Calculated properties

crystal & functional & remark & N-H bond length within the adsorbate [Å] & longest Mo-O bond length within the adsorbate [Å] \\
\hline
MoO2(NH)Cl adsorbed on Mo/N-terminated β-Mo2N(001) & rev-vdW-DF2 & the program warned about an electronic state & 1.02 & 1.94 \\